DFT results

With r2SCAN, we obtain for an O atom (bonded to 3 Ga; 3.65 Å from the defect) at interstitial H (charge +1; as a hydroxyl; nearest metals Zn at 2.5 Å, Ga at 2.5 Å, Ga at 2.6 Å, Zn at 2.6 Å and Ga at 2.7 Å) in amorphous InGaZnO_x (In/Ga/Zn molar ratio 1/4/1) (remark: not checked against measurements; a learned potential made the glass; without the cell's charged background, about 0.2 eV higher per unit of positive charge; with the core hole its sign may differ) an initial-state O 1s binding-energy shift (relative to its element's mean in the defect-free film) of -0.28 eV and an initial-state O 1s binding-energy shift (relative to the same atom without the defect) of -0.04 eV.
Calculations on the reaction Zr* + 4 F* + N2H4(g) → Zr vacancy + ZrF4(N2H4)(g) at a top Zr atom (originally bonded to 6 F; already out on the surface, 6.4 Å from its lattice site) on fluorinated monoclinic ZrO2(-111), with 18.0 F per nm² (in a rebuilt form of the surface, 1.33 nm² cell) with HSE06-D3(BJ)//r2SCAN+rVV10 (remark: not checked against measurements; the surface has many rebuilt forms, and lower ones may exist; the surface is metastable, as it has a lower form) yield an overall reaction energy per atom removed of 1.43 eV.
Calculations on a C atom (bonded to 3 H and C) of intact adsorbed EtOH on hydroxylated α-Al2O3(0001), with 5.1 terminal OH and 5.1 bridging OH per nm² (coverage 0.73 per nm²) with HSE06 ΔSCF on r2SCAN+rVV10 geometries (remark: a bond of the surface opens) yield a core-level C 1s binding energy (from the vacuum level of the adsorbate-free surface, calibrated to one measured line) of 291.42 eV.
With r2SCAN, we obtain for an In atom (bonded to 5 O; 3.52 Å from the defect) at interstitial H (charge -1; as a hydroxyl; nearest metals In at 2.5 Å, In at 2.7 Å, In at 2.9 Å, In at 2.9 Å and In at 3.1 Å) in am-In2O3 (remark: not checked against measurements; a learned potential made the glass; the structure isn't a minimum in HSE06; it may ionize in a larger cell; metals trap two of the electrons, and in HSE06 such forms are almost never as stable as charge +1; without the cell's charged background, about 0.2 eV higher per unit of positive charge; with the core hole its sign may differ) an initial-state In 1s binding-energy shift (relative to its element's mean in the defect-free film) of -0.31 eV and an initial-state In 1s binding-energy shift (relative to the same atom without the defect) of -0.23 eV.